At the r²SCAN+rVV10//rev-vdW-DF2 level, CH adsorbed on Ir(211) (remark: the same calculation in rev-vdW-DF2 missed its lab check) shows a formation energy relative to CH4(g) and H2(g) of 0.45 eV. According to r²SCAN+rVV10//rev-vdW-DF2, cleavage of adsorbed cyclo[CH(SiH)CHCHCHCH] into adsorbed cyclopentadienyl and adsorbed SiH on the Si-terminated NbSi2(10-12) surface (remark: the same calculation in rev-vdW-DF2 missed its lab check) has a forward activation barrier from the adsorbed reactant of 0.50 eV. At the LDA level, perovskite SrTiO3:Ca (4 Ca_Sr per 8 f.u.) (one quasi-random cell, (001) film at -3% biaxial strain, space group P42mc, pseudocubic axes a ≤ b) (remark: not checked against measurements; the perovskite cell's tilts and polarity may come from its cation order; for one orientation of the dopants; the cell is polar, so this may be a frozen ferroelectric's response; omits the quantum motion that keeps real SrTiO3 non-polar; includes local shifts around the defects) shows a point-charge polarization with formal ionic charges of 43.4 μC/cm². According to r²SCAN+rVV10//rev-vdW-DF2, the reaction AlH2(EtCp)* → AlH2* + (EtCp)* on Al/Ir-terminated IrAl(110) (remark: the same calculation in rev-vdW-DF2 missed its lab check; the path may rise further; only an estimate, as no saddle converged) has an Ea,app (from the gas-phase reactant) of -3.81 eV. At the r2SCAN level, a Zn atom (bonded to 4 O; 3.43 Å from the defect) at interstitial H (charge -1; as a hydroxyl; nearest metals Zn at 2.4 Å, Ga at 2.5 Å, In at 2.5 Å, In at 2.8 Å and Ga at 3.2 Å) in InGaZnO4 (amorphous, low density, 5.53 g/cm³) (remark: such values missed their lab check; a learned potential made the glass; metals trap two of the electrons, and in HSE06 such forms are almost never as stable as charge +1; includes a lasting rearrangement of the glass) shows a QCC C_Q for Zn-67 of -20.2 MHz and an asymmetry parameter η of the electric field gradient tensor of 0.21. According to HSE06, Al substituting for Zr in HfZrO4 in Pc (polar orthorhombic phase, Hf and Zr in alternate (001) planes, charge 0, spin 1/2, about C1 symmetry, nucleus: O with 1 Al at 1.99 Å, 1 Zr at 2.04 Å and 1 Hf at 2.15 Å, 2.45 Å from the atom with the most spin) (remark: a lower, rearranged state exists) has a ¹⁷O principal hyperfine coupling constant (smallest in magnitude) of -3.26 MHz, a ¹⁷O HFC principal value Aii (second largest in magnitude) of -3.65 MHz, a ¹⁷O principal hyperfine coupling constant (largest in magnitude) of -57.5 MHz and a core contribution to the ¹⁷O Fermi contact term of 15.1 MHz. According to transition-state theory on rev-vdW-DF2//r²SCAN+rVV10, MoO2Cl2 adsorbed on a full inhibitor layer of (dimethylamino)trimethylsilane (bound by SiMe3(NMe2) → SiC5H14N* + ½ H2; 2.0 per nm²) on bare Co(0001) surface (supercell area of 1.47 nm²) (remark: not checked against measurements; with estimated vibrations) has an Arrhenius Ea for molecular desorption at 400 °C of 2.25 eV, a log10 of the molecular desorption rate constant in s⁻¹ at 250 °C of -4.5, a log10 of the molecular desorption rate constant in s⁻¹ at 400 °C of 0.4 and a log10 of the molecular desorption rate constant in s⁻¹ at 550 °C of 3.4. According to ωB97X-D3(BJ), gaseous Co(acac)2⁺ (quintet, cation of: bis(acetylacetonato)cobalt) has a cobalt–oxygen distance (centre to ligand) of 1.850 Å, a min ∠O-Co-O of 94 degrees and a widest angle at cobalt between two Co–O bonds of 118 degrees. At the PBE0-D3(BJ)//ωB97X-D3(BJ) level, the gas-phase ion-pair formation e⁻ + BiMe2 → BiMe⁺ + CH3⁻ + e⁻ (remark: not checked against measurements) shows a thermodynamic energy threshold E_thr at 0 K of 9.34 eV. According to r²SCAN+rVV10, antipolar o-Hf0.5Zr0.5O2 (Pbca) doped with 3.12 cat.% Ga and with F on 1.56% of the anion sites (0 GPa, Zr16Hf15GaO63F quasirandom supercell, single configuration) (remark: not checked against measurements) has a relative energy with respect to the ferroelectric Pca2_1 phase of -12.3 meV per formula unit. At the r2SCAN level, N_O in amorphous Ga-Zn oxide (Ga:Zn = 1:5) (O site, first coordination shell in the undefected structure: 2 Ga (1.82, 1.84 Å) + 1 Zn (1.98 Å)) (remark: a learned potential made the glass; not checked against measurements, and a related check on crystals missed; a single hole may be bound too weakly; one site in one model; the holes would rather be in the valence band) shows a (+1/0) CTL below the CBM of 2.17 eV and a (+1/0) CTL above the VBM of -0.84 eV. At the ωB97M-V//r²SCAN+rVV10 level, the reaction SrH* + F* + H2(g) → SrH2* + HF(g) at a top Sr atom (originally bonded to 7 F) on SrF2 (111) (cell area 1.29 nm²) (remark: not checked against measurements) shows a ligand-uptake reaction energy of 2.40 eV. According to PBEsol, ZrO2 with the monoclinic P21/c structure, Ni acceptors on 3.12% of the cation sublattice, O-site vacancies (1.56%) providing charge compensation (0 GPa, Zr31NiO63 quasirandom supercell, single configuration) (remark: not checked against measurements) has a shortest lattice parameter of the pseudocubic cell of 5.133 Å, a median of the three pseudocubic lattice parameters of 5.193 Å and a largest pseudocubic lattice parameter of 5.307 Å. At the r²SCAN on HSE06 geometries level, interstitial F next to interstitial O in 4H-SiC in P63mc (4H polytype, charge 0, spin 1/2, about Cs symmetry, nucleus: C with 1 O at 1.40 Å and 3 Si at 1.84 to 2.22 Å, with the most spin) (remark: this charge is never the stable one) shows an atomic spin population (Voronoi partitioning) of 0.620 electrons. At the r²SCAN-D4//ωB97X-D3(BJ) level, the gas-phase dissociative ionization e⁻ + LaMeCl2 → LaCl2 + CH3⁺ + 2 e⁻ (remark: not checked against measurements) shows a thermodynamic energy threshold E_thr at 0 K of 12.72 eV. According to r2SCAN, an O atom (of a hydroxyl; neighbours Ga at 1.88 Å (which has 4 O), Ga at 1.99 Å (5 O); H at 0.983 Å; 0.98 Å from the defect) at interstitial H (charge +1; as a hydroxyl; nearest metals Ga at 2.4 Å, Ga at 2.5 Å, Ga at 2.7 Å, Ga at 3.1 Å and Ga at 3.3 Å) in Ga2O3 in the amorphous phase (remark: such values missed their lab check; a learned potential made the glass; includes a lasting rearrangement of the glass; the sign means little, as η is near 1) has a ¹⁷O quadrupole coupling C_Q (eQV_zz/h) of 6.24 MHz and an asymmetry parameter η of the electric field gradient tensor of 0.85. At the PBEsol on rescaled r²SCAN geometries level, a freestanding NW (wire axis ∥ [010], D = 0.75 nm) of RhSi in Pnma (modeled as a periodic Rh5Si5 cell of 10 atoms) (remark: functionals differ widely on its moments; its moments gain little, and may vanish with more k-points) shows a N(EF) of 0.589 states/(eV atom). According to rev-vdW-DF2//r²SCAN+rVV10, the etch step (*Si)2(*SiCl)Si• + CCl4(g) → (*Si)2(*SiCl)SiCl + CCl3(g) (the dangling bond taking Cl from CCl4) on (100) silicon with a 2×1 dimer reconstruction and every dimer atom singly Cl-terminated (in-plane cell area of 1.18 nm²) (remark: not checked against measurements) has an energy of the separated products relative to the separated reactants of -1.20 eV, a relative energy of the adsorbed product state (separated reactants = 0) of -1.45 eV and an energy required to desorb the volatile reaction product of 0.25 eV. According to transition-state theory on optB88-vdW//r²SCAN+rVV10, HfCl4 adsorbed on a full inhibitor layer of butylphosphonic acid (bound by BuPO3H2 + OH* → PC4H10O3* + H2O; 3.4 per nm²) on a-TiO2 with a surface OH coverage of 4.1 per nm² (supercell area of 1.46 nm²) (remark: not checked against measurements; one patch of a glass that a learned potential made; with estimated vibrations) has an Arrhenius Ea for molecular desorption at 250 °C of 1.64 eV, a log10 of the molecular desorption rate constant in s⁻¹ at 150 °C of -2.1, a log10 of the molecular desorption rate constant in s⁻¹ at 250 °C of 1.6 and a log10 of the molecular desorption rate constant in s⁻¹ at 350 °C of 4.2. According to harmonic transition-state theory on RPBE//rev-vdW-DF2, MoO2I2* → MoOI2* + O* on Mo(110) (remark: it probably has a faster way to split) has a log10 k_fwd (s⁻¹) at 200 °C of 8.9, a log10 k_fwd (s⁻¹) at 300 °C of 9.6, a log10 k_fwd (s⁻¹) at 400 °C of 10.1, a log₁₀(k_−1/s⁻¹), reverse step, per site with θ = 1 for each reacting adsorbate, T = 300 °C of 6.4 and a log10 of the reactive sticking probability at 300 °C of 0.0. According to a collision-limit estimate on ωB97M-V//PBE0-D3(BJ), the gas-phase reaction SnH2(PMe3) → SnH2 + PMe3 (remark: not checked against measurements) has a maximum possible log10 k∞ at 200 °C, k∞ in s⁻¹ of 4.7, a maximum possible log10 k∞ at 300 °C, k∞ in s⁻¹ of 6.8 and a maximum possible log10 k∞ at 400 °C, k∞ in s⁻¹ of 8.3. According to LAK on r²SCAN geometries, an In atom (neighbours O at 2.04, 2.11, 2.11, 2.18 and 2.20 Å; nearest metal Zn at 2.97 Å; 4.32 Å from the defect) at an O vacancy (charge +1; the missing O was bonded to 1 In, 1 Ga and 2 Zn; nearest metals Ga at 1.6 Å, Zn at 1.9 Å, Zn at 2.3 Å, In at 2.7 Å and Ga at 3.5 Å) in amorphous mixed oxide of indium, gallium and zinc in the atomic proportions 1:3:2 (remark: not checked against measurements; a learned potential made the glass; the isotropic part lacks core polarization; this form is never the stable one in HSE06) has an isotropic part of the ¹¹⁵In hyperfine tensor of 58.3 MHz, a ¹¹⁵In A-tensor principal value (smallest by absolute value) of 54.6 MHz, a ¹¹⁵In HFCC (intermediate-magnitude principal component) of 55.6 MHz and a ¹¹⁵In A-tensor principal value (largest by absolute value) of 64.6 MHz. At the transition-state theory on rev-vdW-DF2//r²SCAN+rVV10 level, the reaction Ru(tmm)(CO)3 → Ru(tmm)(CO)2* + CO* (Ru(tmm)(CO)3 = tricarbonyl(trimethylenemethane)ruthenium) at a full inhibitor layer of pyridine (bound by pyridine → C5H4N* + H*; 3.8 per nm²), less one molecule per cell, on clean C54-TiSi2(001) surface (A = 1.57 nm², P = 10 Pa) (remark: not checked against measurements; from a constrained structure, not a true saddle; the slab has a lower form; the top may be a constrained point on the way into the layer; with estimated vibrations) shows a log10 of the site-normalized net reaction rate in s⁻¹ at 150 °C, with competing channels neglected of -24.3, a log10 of the site-normalized net reaction rate in s⁻¹ at 250 °C, with competing channels neglected of -20.1 and a log10 of the site-normalized net reaction rate in s⁻¹ at 350 °C, with competing channels neglected of -17.2. At the scalar-relativistic r²SCAN level, a two-atom system of uncharged Ta and Re in free space (lowest electronic state found, unrestricted calculation) shows a S² expectation value at an internuclear distance of 1 Å of 0.61, a S² expectation value at an internuclear distance of 1.1 Å of 0.58, a S² expectation value at an internuclear distance of 1.2 Å of 0.58, a S² expectation value at an internuclear distance of 1.3 Å of 0.55, a S² expectation value at an internuclear distance of 1.4 Å of 0.48 and a S² expectation value at an internuclear distance of 1.5 Å of 0.34.